Calculated properties

| compound | case | method | remark | electron affinity (from the bulk band edge, mean of both faces) [eV] |
|---|---|---|---|---|
| freestanding (111)-oriented monoclinic HfO₂ (P21/c) thin film with a thickness of 5 cation layers | 49 Å² surface cell, 2 H₂O added to each of the top and bottom faces | one-shot HSE06 on r2SCAN+rVV10 orbitals and geometries | not checked against measurements; sensitive to the arrangement of H; the k-mesh can miss a band edge | 1.85 |